Simulation summary

| Compound | Space group | System | Functional | Remark | Result |
|---|---|---|---|---|---|
| HfMoO8Ti2 | P422 | - | MACE-MPA-0 (machine-learned potential) | without LO-TO splitting | highest optical phonon frequency at Γ 677 1/cm |
| Si9Sn | I-4m2 | uniaxially strained by +0.5% along [001] | PET-MAD-S 1.6 (machine-learned potential) | - | lowest optical phonon frequency at Γ (imaginary shown as negative) 78.87 1/cm |
| BrCu2N2P | P-6m2 | - | DFT-PBEsol | - | average DOS within approximately ±0.2 eV of the Fermi level 0.261 states/eV per atom |
| AlGaN2 | P3m1 | -0.75% biaxial strain parallel to (0001) | PW91 | - | calculated smallest direct gap 2.672 eV |
| Pt3NiGe2Si2 | Pm | - | DFT-PBE | - | atomic volume 15.4 Å^3/atom |
| RbCoAlF6 | Imma | - | PBE+U | - | atomic volume 14.8 Å^3/atom |
| AlCoIrTi | Pmmm | - | MACE-MPA-0 (machine-learned potential) | - | lowest optical phonon frequency at Γ (imaginary shown as negative) 133.4 1/cm |
| Ti3MoSi3Ge | Pmm2 | -2.4% biaxial strain in the (001) plane | DFT-PBEsol | - | atomic volume 14.2 Å^3/atom |